PW91 gives B11 TiAu a density of states within about 0.2 eV of the Fermi level of 0.510 states/eV per atom and a mean Fermi velocity of 4.040 10⁵ m/s.

r2SCAN gives ReC2 (P63/mmc) a density of states within about 0.2 eV of the Fermi level of 0.386 states/eV per atom, a Drude plasma energy (mean over directions) of 7.567 eV, a Drude plasma energy (in the basal plane) of 7.311 eV, a Drude plasma energy (along c) of 8.054 eV, a resistivity times mean free path, ρλ (mean over directions) of 6.702 10⁻¹⁶ Ω m² and a resistivity times mean free path, ρλ (in the basal plane) of 7.172 10⁻¹⁶ Ω m².